Simulation summary

Task: estimate the ωB97X-D3(BJ) result for gaseous ZrF3Cl (name: chlorotrifluorozirconium).
Answer: Hirshfeld charge on Zr 0.96 e, per-atom F Hirshfeld charge -0.26 e and Hirshfeld charge on Cl -0.19 e

Q: What does ωB97X-D3(BJ) give for gaseous Zr(OEt)3⁻ (singlet, anion of: triethoxozirconium)?
A: The Hirshfeld charge on Zr is 0.11 e and the Hirshfeld charge on each ethoxo ligand is -0.37 e.

Q: What does ωB97X-D3(BJ) give for gaseous ZrCl2(NMe2)⁻ (singlet, anion of: dichloro(dimethylamido)zirconium)?
A: The Hirshfeld charge on Zr is 0.02 e, the per-atom Cl Hirshfeld charge is -0.35 e and the Hirshfeld charge of the dimethylamido group is -0.32 e.

Task: estimate the ωB97X-D3(BJ) result for gaseous ZrCl(OMe)⁺ (doublet, cation of: chloro(methoxo)zirconium).
Answer: Hirshfeld charge on Zr 1.08 e, Hirshfeld charge on Cl -0.09 e, sum of Hirshfeld atomic charges over the OCH3 ligand 0.00 e, spin population (Hirshfeld) of the zirconium atom 0.98, spin population (Hirshfeld) of the chlorine atom 0.01 and sum of Hirshfeld atomic spin populations over the methoxo ligand 0.01

Task: estimate the ωB97X-D3(BJ) result for gaseous ZrCl3(SMe)⁻ (doublet, anion of: trichloro(methanethiolato)zirconium).
Answer: Hirshfeld charge on Zr 0.32 e, per-atom Cl Hirshfeld charge -0.35 e, Hirshfeld charge on the methanethiolato ligand -0.30 e, spin population (Hirshfeld) of the zirconium atom 0.80, spin population (Hirshfeld) of each chlorine atom 0.05 and Hirshfeld spin population on the methanethiolato ligand 0.07

Q: What does ωB97X-D3(BJ) give for gaseous ZrCl3(OCH2CF3)⁻ (doublet, anion of: trichloro(2,2,2-trifluoroethoxo)zirconium)?
A: The Hirshfeld charge on Zr is 0.41 e, the per-atom Cl Hirshfeld charge is -0.34 e, the Hirshfeld charge on the 2,2,2-trifluoroethoxo ligand is -0.37 e, the spin population (Hirshfeld) of the zirconium atom is 0.85, the spin population (Hirshfeld) of each chlorine atom is 0.04 and the Hirshfeld spin population on the 2,2,2-trifluoroethoxo ligand is 0.03.

Task: estimate the ωB97X-D3(BJ) result for gaseous Zr(SiH3)(OMe)3⁻ (doublet, anion of: trimethoxo(silyl)zirconium).
Answer: Hirshfeld charge on Zr 0.47 e, Hirshfeld charge of the silyl group -0.46 e, lowest Hirshfeld charge on a single methoxo ligand -0.36 e, highest sum of Hirshfeld atomic charges within one methoxide ligand -0.33 e, spin population (Hirshfeld) of the zirconium atom 0.80 and Hirshfeld-partitioned spin population of the silyl substituent 0.10

Q: What does ωB97X-D3(BJ) give for gaseous Zr(MeCp)(OMe) (name: methoxo(methylcyclopentadienyl)zirconium)?
A: The Hirshfeld charge on Zr is 0.37 e, the MeCp Hirshfeld charge is -0.12 e, the sum of Hirshfeld atomic charges over the OCH3 ligand is -0.25 e, the spin population (Hirshfeld) of the zirconium atom is 1.73, the Hirshfeld spin on the C₅H₄Me ligand is 0.24 and the sum of Hirshfeld atomic spin populations over the methoxo ligand is 0.03.

Task: estimate the ωB97X-D3(BJ) result for gaseous ZrI⁺ (triplet, cation of: zirconium monoiodide).
Answer: Hirshfeld charge on Zr 0.91 e, Hirshfeld charge on I 0.09 e, spin population (Hirshfeld) of the zirconium atom 1.99 and spin population (Hirshfeld) of the iodine atom 0.01

Task: estimate the ωB97X-D3(BJ) result for gaseous Zr(MeCp)⁻ (triplet, anion of: (methylcyclopentadienyl)zirconium).
Answer: Hirshfeld charge on Zr -0.47 e, MeCp Hirshfeld charge -0.53 e, spin population (Hirshfeld) of the zirconium atom 1.50 and Hirshfeld spin on the C₅H₄Me ligand 0.50

Q: What does ωB97X-D3(BJ) give for gaseous ZrHCl3⁺ (doublet, rearranged, cation of: trichlorohydridozirconium)?
A: The Hirshfeld charge on Zr is 0.79 e, the Hirshfeld charge on H is 0.21 e, the minimum Hirshfeld atomic charge q(Cl) is -0.08 e, the most positive stockholder (Hirshfeld) charge of any Cl atom is 0.17 e, the spin population (Hirshfeld) of the zirconium atom is 0.93 and the spin population (Hirshfeld) of the hydrogen atom is 0.01.

Q: What does ωB97X-D3(BJ) give for gaseous ZrCl(OH)3⁺ (doublet, cation of: chlorotrihydroxozirconium) (remark: a structure keeps a stray imaginary mode)?
A: The Hirshfeld charge on Zr is 1.07 e, the Hirshfeld charge on Cl is 0.12 e, the q_min (Hirshfeld, one OH ligand) is -0.10 e, the highest Hirshfeld charge on an OH ligand is 0.02 e, the spin population (Hirshfeld) of the zirconium atom is -0.01 and the spin population (Hirshfeld) of the chlorine atom is 0.60.